{"compound": "RuFeHfSr3O9", "space_group": "P3m1", "method": "PBEsol+U", "density of states within about 0.4 eV of the Fermi level [states/eV per atom]": 0.463, "spin polarisation near the Fermi level [%]": 14.19, "largest spin moment on one atom [μB]": 4.204}
{"compound": "NbMoCo4", "space_group": "R-3m", "system": "neutral Co-on-Nb antisite, 36-atom cell", "method": "GGA-PBEsol", "density of states within about 0.4 eV of the Fermi level [states/eV per atom]": 1.534, "spin polarisation near the Fermi level [%]": -15.37, "net spin moment of the cell [μB]": 12.69, "largest spin moment on one atom [μB]": 1.112}
{"compound": "Al8RhNi3", "space_group": "Pm-3m", "method": "mBEEF", "density of states within about 0.4 eV of the Fermi level [states/eV per atom]": 0.429, "energy of mixing from RhAl2 and NiAl2 in the Fm-3m structure [meV/atom]": 4.440}
{"compound": "ZrS", "space_group": "P4/nmm", "system": "magnesium-on-zirconium substitution, 25% Mg", "method": "HSE12s", "density of states within about 0.4 eV of the Fermi level [states/eV per atom]": 0.215}
{"compound": "InPt4Hf", "space_group": "P2_1/m", "system": "neutral indium-on-hafnium antisite defect, 24-atom cell", "method": "vdW-DF-cx", "density of states within about 0.4 eV of the Fermi level [states/eV per atom]": 0.439}
{"compound": "Ga2AlAs2P", "space_group": "F222", "method": "OFR2", "density of states within about 0.4 eV of the Fermi level [states/eV per atom]": 0.331}
{"compound": "B2 RuAl", "space_group": "Pm-3m", "system": "Y substituting for Ru, 1 in 16", "method": "r2SCAN+SOC", "density of states within about 0.4 eV of the Fermi level [states/eV per atom]": 0.716}
{"compound": "CuZr4P", "space_group": "P4/mcc", "method": "GGA-PBEsol", "density of states within about 0.4 eV of the Fermi level [states/eV per atom]": 0.902}
{"compound": "Ca2Ru2O7", "space_group": "I41/amd", "method": "LDA", "density of states within about 0.4 eV of the Fermi level [states/eV per atom]": 0.679}
{"compound": "Hf4SiN2", "space_group": "Cmcm", "system": "aluminum-on-silicon substitution, 1 in 4", "method": "HSE", "density of states within about 0.4 eV of the Fermi level [states/eV per atom]": 0.313}
{"compound": "USi3", "space_group": "Pm-3m", "method": "r²SCAN", "density of states within about 0.4 eV of the Fermi level [states/eV per atom]": 0.728}
{"compound": "AlGa2Pd4Ca", "space_group": "R-3m", "method": "rev-vdW-DF2", "remark": "doubtful", "density of states within about 0.4 eV of the Fermi level [states/eV per atom]": 0.368}
{"compound": "Ga2Rh3Ca", "space_group": "P6/mmm", "method": "GGA-PBEsol", "density of states within about 0.4 eV of the Fermi level [states/eV per atom]": 0.604}
{"compound": "Cu3Au-type Cu3Pd", "system": "ruthenium-on-copper substitution, 1 in 24", "method": "r2SCAN+D3(BJ)-ATM", "density of states within about 0.4 eV of the Fermi level [states/eV per atom]": 0.383, "spin polarisation near the Fermi level [%]": -9.26, "largest spin moment on one atom [μB]": 1.744}
{"compound": "Al3Co2Si", "space_group": "Fd-3m", "method": "HSE", "density of states within about 0.4 eV of the Fermi level [states/eV per atom]": 0.246, "shear modulus (Hill average) [GPa]": 108.9, "Young's modulus (Hill average) [GPa]": 268.8, "elastic constant C11 [GPa]": 319.9, "elastic constant C12 [GPa]": 93.18, "elastic constant C44 [GPa]": 106.0}
{"compound": "Al3Cu2Ni", "space_group": "P4/mmm", "system": "lithium-on-copper substitution, 1 in 8", "method": "HSE", "density of states within about 0.4 eV of the Fermi level [states/eV per atom]": 0.167}